Formula; Case; Theory; Remark; Result
CHCHC(ads) → CHC(ads) + CH(ads) on Rh(111); -; harmonic transition-state theory on rev-vdW-DF2; this method missed its lab check on barriers; "log10 of the forward rate constant in s⁻¹ (200 °C) 2.0; log10 of the forward rate constant in s⁻¹ (300 °C) 4.1; log10 of the forward rate constant in s⁻¹ (400 °C) 5.5; log10 of the backward rate constant in s⁻¹ (300 °C, per site at unit coverages) 2.3"
reaction Al(Me-amd)(CH3)2* → Al(CH3)2* + Me-amd* on Ru(10-11); Me-amd: N,N'-dimethylacetamidinate; optB88-vdW//rev-vdW-DF2; the same calculation in rev-vdW-DF2 missed its lab check; "activation barrier from the adsorbed reactant 0.41 eV; energy of the transition state relative to the gas-phase reactant -2.52 eV"
ZrO2 (polar orthorhombic, Pca2_1) with Al on 6.25% of cation sites and O-site vacancies of which 1.56% of O sites are compensating and 3.12% uncompensated; fully relaxed, one Zr30Al2O61 SQS, uniform shift-across (SA) switching path through Pbcm, O passing through the cation planes; r²SCAN; "the same calculation in r2SCAN+rVV10 missed its lab check; real films switch at far lower fields"; "intrinsic coercive field from the path's steepest slope (forward) 17.5 MV/cm; intrinsic coercive field from the path's steepest slope (backward) 13.3 MV/cm"
gas-phase dissociation Ti(NH2)3(NMe2) → Ti(NH2)2(NMe2) + NH2; -; PBE0-D3(BJ)//ωB97X-D3(BJ); not checked against measurements; bond dissociation energy at 0 K 3.57 eV
hydrogenated amorphous silicon nitride (SiN:H) with 20% H (modelled as Si44N62H26); reaction Si-H + H2O → Si-OH + H2 of one molecule with one Si-H bond, at one 1.49 Å bond picked for a low transition state, with the attacked Si bonded to 1 H and 3 N, and the leaving H to 1 Si; transition-state theory on r2SCAN+rVV10; "not checked against measurements; the glass is a bond-switching model; no tunnelling or back reaction"; log10 of the prefactor in s⁻¹ (including the zero-point term, 900 °C) 13.1
anatase TiO2 with 2 Ce for Ti in 8 formula units; one quasi-random cell, stress-free, space group P-1, the ideal anatase cell's axes a ≤ b, single domain at 0 K and fixed strain; DFT-LDA; "the same calculation in r2SCAN+rVV10 missed its lab check; the anatase cell is partly reconstructed"; "lowest principal static permittivity 27.4; middle principal static permittivity 30.0; highest principal static permittivity 64.2"
lithium–krypton neutral-atom pair in isolation; projectile: Li, target: Kr at rest, energy: lab frame, scattering: classical, potential: repulsive part, state: lowest found; scalar-relativistic r2SCAN; not checked against measurements; "nuclear stopping cross section (at 108 eV) 31.6 eV Å²; nuclear stopping cross section (at 325 eV) 45.5 eV Å²; nuclear stopping cross section (at 1083 eV) 60.4 eV Å²; nuclear stopping cross section (at 3248 eV) 65.7 eV Å²"
gas-phase dissociative ionization e⁻ + tBu → CMe2⁺ + CH3 + 2 e⁻; parent molecule: tert-butyl radical; B2GP-PLYP-D3(BJ)//ωB97X-D3(BJ); not checked against measurements; thermochemical threshold energy at 0 K 11.46 eV
amorphous InGaZnO4 generated with a cooling rate of 3 K/ps; "O atom (bonded to 1 In, 1 Ga and 2 Zn; 3.09 Å from the defect) at an O vacancy holding two H (charge 0; as two H on metals; the missing O was bonded to 1 In, 1 Ga and 2 Zn; nearest metals Ga at 1.9 Å, Zn at 2.2 Å, In at 2.4 Å, Zn at 2.5 Å and Ga at 3.5 Å)"; r²SCAN; "not checked against measurements; a learned potential made the glass; with the core hole its sign may differ"; "initial-state O 1s binding-energy shift (relative to its element's mean in the defect-free film) 0.00 eV; initial-state O 1s binding-energy shift (relative to the same atom without the defect) 0.03 eV"
gas-phase dissociative electron attachment e⁻ + RhMe3 → RhMe2 + CH3⁻; -; PBE0-D3(BJ)//ωB97X-D3(BJ); not checked against measurements; thermochemical threshold energy at 0 K 2.45 eV
loss of one H atom from adsorbed CHNH2 to the surface, forming CHNH* and H*, on Si-terminated NiSi2(111); -; harmonic transition-state theory on r2SCAN+rVV10//rev-vdW-DF2; the same calculation in rev-vdW-DF2 missed its lab check on barriers; "log10 of the forward rate constant in s⁻¹ (200 °C) 6.3; log10 of the forward rate constant in s⁻¹ (300 °C) 7.4; log10 of the forward rate constant in s⁻¹ (400 °C) 8.2; log10 of the backward rate constant in s⁻¹ (300 °C, per site at unit coverages) 6.2"
gaseous MoCl4(OMe); name: tetrachloro(methoxo)molybdenum; ωB97M-V without VV10//ωB97X-D3(BJ); not checked against measurements; mean static electronic polarizability 18.7 Å³
BCl2(PH3) → BCl2 + PH3 (gas phase); -; ωB97M-V//ωB97X-D3(BJ); not checked against measurements; bond dissociation energy at 0 K 0.84 eV
gaseous GaH2(NHtBu); name: (tert-butylamido)dihydridogallium; PBE0-D3(BJ)//ωB97X-D3(BJ); -; vertical ionization energy 8.49 eV
wurtzite Al0.67Sc0.33N with Ga on 16.7% of the cation sites; (0001) film at +2% biaxial strain, one quasi-random Al24Sc16Ga8N48 cell; GGA-PBEsol; not checked against measurements; "lattice constant a 3.339 Å; lattice constant c 4.895 Å"
attack of two HF molecules in water that cleaves the Si–O bond of Si(OH)F2-OSiH3 (a molecular model of SiO2); 3 extra explicit H2O, [preassociated etchant] = 1 M, associative mechanism; ωB97M-V/SMD//B3LYP-D4; this method missed its lab check; "Gibbs energy of the fourth intermediate relative to the separated reactants (adduct, 25 °C) 2.2 kJ/mol; Gibbs energy of the fifth intermediate relative to the separated reactants (adduct, 25 °C) -18.1 kJ/mol; Gibbs energy of the sixth transition state relative to the separated reactants (Si-O breaks and H transfer, 25 °C) 16.3 kJ/mol; Gibbs energy of the product complex relative to the separated reactants (25 °C) -14.7 kJ/mol"
loss of one H atom from adsorbed CHCHCHCHCH to the surface, forming CHCHCCHCH* and H*, on Al-terminated CuAl2(001) (θ phase); -; optB88-vdW//rev-vdW-DF2; the same calculation in rev-vdW-DF2 missed its lab check; activation barrier from the adsorbed reactant 1.08 eV
monoclinic HfO2(001) film with TaN(001) top and bottom electrodes; mean line of the regular N atoms inside the electrode in a stack; PBEsol ΔSCF on r2SCAN geometries; "one small model of the interface; the stack has a lower, rebuilt form"; core-level N 1s binding energy (from the Fermi level, calibrated to one measured line) 398.01 eV
gaseous TaF4Cl; name: chlorotetrafluorotantalum; r2SCAN-D4//ωB97X-D3(BJ); not checked against measurements; "vertical ionization energy 12.66 eV; adiabatic ionization energy 11.31 eV; vertical electron affinity 0.68 eV; adiabatic electron affinity 1.21 eV; anion vertical detachment energy 1.89 eV"
reaction CH3CH(CH3)N* + O* → CH3C(CH3)N* + OH* on the Ni(111) surface; -; r2SCAN+rVV10//rev-vdW-DF2; the same calculation in rev-vdW-DF2 missed its lab check; activation barrier from the separately adsorbed reactants 1.18 eV
P substituting for Si at the (103)[010] symmetric tilt grain boundary in C11b MoSi2; one solute atom per 0.99 nm²; r²SCAN; not checked against measurements; "Rice-Wang change in the work of separation per solute atom (negative if embrittling) (solute at its most stable site on either fracture surface) -0.89 eV; change in the work of separation per area (solute at its most stable site on either fracture surface) -0.14 J/m²; free-surface segregation energy from a substitutional site in bulk MoSi2 (negative if bound) (solute at its most stable site on either fracture surface) -0.93 eV"
intermediate of the gas-phase silylation Rh(C2H4)2Cp + SiH4 → Rh(C2H4)2(SiH3) + CpH; singlet spin state, its reacting bonds limited to the old rhodium–carbon and the new rhodium–silicon; PBE0-D3(BJ)//ωB97X-D3(BJ); not checked against measurements; enthalpy at 298 K relative to the separated reactants 75.8 kJ/mol
amorphous SiO2 with 4.1 OH per nm²; "reaction O-H* + Ru(EtCp)2 → O-Ru(EtCp)* + EtCpH (Ru(EtCp)2 = bis(ethylcyclopentadienyl)ruthenium) at a full inhibitor layer of 1,2,4-triazole (bound by triazole + OH* → C2H2N3* + H2O; 3.4 per nm²), less one molecule per cell,, 1.45 nm² cell, gas at 10 Pa"; transition-state theory on rev-vdW-DF2//r2SCAN+rVV10; "not checked against measurements; one patch of a glass that a learned potential made; the slab has a lower form; with estimated vibrations"; "log10 of the net rate per site in s⁻¹, ignoring competing reactions (150 °C) -20.3; log10 of the net rate per site in s⁻¹, ignoring competing reactions (250 °C) -17.1; log10 of the net rate per site in s⁻¹, ignoring competing reactions (350 °C) -14.8"
(110)-oriented germanium in which every top surface atom carries one H atom; etch step (*Ge)(*GeH)2GeH + HF(g) + HF(g) → (*Ge)(*GeH)2GeF + HF(g) + H2(g) (HF replacing H, with a second HF as the proton's relay), lateral cell size: 1.36 nm²; transition-state theory on r2SCAN+rVV10; this method missed its lab check on barriers; "log10 of the rate constant of crossing the barrier in s⁻¹ (from the adsorbed state, 25 °C) -7.1; log10 of the rate constant of crossing the barrier in s⁻¹ (from the adsorbed state, 250 °C) 0.9; log10 of the rate constant of crossing the barrier in s⁻¹ (from the adsorbed state, 600 °C) 5.1"